DFT results

1. FeInHf2O6 in P21/c: r2SCAN+U crystallographic density Dx 8.11 g cm⁻³, formation energy ΔEcp relative to the most competing phases 73 meV per atom
2. Ga2ScN3 in I4/mmm: r²SCAN crystallographic density Dx 6.17 g cm⁻³, formation energy ΔEcp relative to the most competing phases 359 meV per atom, cohesive energy 4.82 eV per atom
3. InCuBi2O6 in C2/m: r2SCAN+rVV10 crystallographic density Dx 8.54 g cm⁻³, formation energy ΔEcp relative to the most competing phases 161 meV per atom, cohesive energy 4.08 eV per atom
4. TlRuO3 in R-3: r²SCAN crystallographic density Dx 7.00 g cm⁻³, formation energy ΔEcp relative to the most competing phases -6 meV per atom, cohesive energy 4.43 eV per atom
5. TiGaIn3Fe6MnO18 in P312: r2SCAN+U crystallographic density Dx 5.57 g cm⁻³, formation energy ΔEcp relative to the most competing phases 70 meV per atom
6. Ba3Sb2P4 in Cc: r²SCAN crystallographic density Dx 4.62 g cm⁻³, formation energy ΔEcp relative to the most competing phases 64 meV per atom, cohesive energy 3.66 eV per atom
7. In2AgY2 in C2/m: r²SCAN crystallographic density Dx 6.71 g cm⁻³, formation energy ΔEcp relative to the most competing phases 33 meV per atom, cohesive energy 3.70 eV per atom, electronic density of states at the Fermi level N(EF) 0.58 per eV per atom
8. Ni3CoB2 in Fmm2: r²SCAN crystallographic density Dx 8.30 g cm⁻³, formation energy ΔEcp relative to the most competing phases 21 meV per atom, cohesive energy 5.42 eV per atom, electronic density of states at the Fermi level N(EF) 0.49 per eV per atom
9. Fe2CaSrAs3P in Pm: r²SCAN crystallographic density Dx 5.00 g cm⁻³, formation energy ΔEcp relative to the most competing phases 31 meV per atom, cohesive energy 3.93 eV per atom, electronic density of states at the Fermi level N(EF) 0.03 per eV per atom
10. Mg3NF3 in Pm-3m: r²SCAN crystallographic density Dx 3.21 g cm⁻³, formation energy ΔEcp relative to the most competing phases -15 meV per atom, cohesive energy 4.61 eV per atom [lab value: density 3.18 g/cm³ (cubic, X-ray density, powder X-ray diffraction)]
11. AlMnB3O7 in Cmme: r2SCAN+U crystallographic density Dx 3.79 g cm⁻³, formation energy ΔEcp relative to the most competing phases 62 meV per atom
12. Mn23B6 in Fm-3m: r²SCAN crystallographic density Dx 6.76 g cm⁻³, formation energy ΔEcp relative to the most competing phases 41 meV per atom, cohesive energy 3.99 eV per atom, electronic density of states at the Fermi level N(EF) 0.57 per eV per atom